Calculated properties

| Formula | Space group | Case | Method | Remark | CBM effective mass [m₀] |
|---|---|---|---|---|---|
| ScYAl2O6 | P-3m1 | under 2.5 GPa pressure | GGA-PBE | - | 0.43 |
| Cd2MgS3 | P3m1 | - | LDA (VWN) | - | 0.15 |
| AgCu3O2 | Cmce | ε_biax = +1% in the (001) plane | DFT-LDA | - | 0.84 |
| BaSrZr2O6 | Amm2 | +1.5% biaxial strain in the (001) plane | GGA-PBEsol | - | 0.52 |
| ordered Ge0.5Si0.5O2 | I-4 | ε_biax = -1.2% in the (110) plane | GGA-PBEsol | - | 0.54 |
| ordered K0.5Cs0.5Cl0.5I0.5 | P4/mmm | under 2 GPa pressure | GLLB-SC | - | 0.55 |
| orthorhombic SiS2 | - | ε_biax = +1.6% in the (001) plane | PBE+D3(BJ) | - | 0.92 |
| PbCa2F6 | P-3m1 | - | GGA-PBEsol | - | 0.73 |
| Al2O3 | Pbcn | - | r²SCAN | - | 0.38 |
| HfTi3O8 | C2/m | -1.6% uniaxial strain along [001] | GFN1-xTB (tight binding) | doubtful | 1.30 |
| AgCrSSe | R3m | - | SCAN | - | 0.45 |
| B2NP | R3m | - | DFT-LDA | doubtful: the gap is so narrow that the bands may be inverted | 0.40 |